Calculated properties

PBEsol gives YScInN3 (No. 8) a calculated minimum direct band gap of 0.960 eV.

PBEsol predicts that Pt3Al4 (No. 12) has an average distance from the Pt site to the atoms in its nearest-neighbour shell of 2.669 Å.